τ-Nb2Co21B6: theory against experiment

Lattice constant a
- calculated, DFT-PBE: 10.49 Å
- experiment: 10.52 Å (Cr23C6 type (tau))